compound & symmetry & method & surface energy per unit area [J m-2] \\
\hline
MnFe$_{3}$Al (011) & P2$_{1}$/c & r2SCAN meta-GGA & 1.95 \\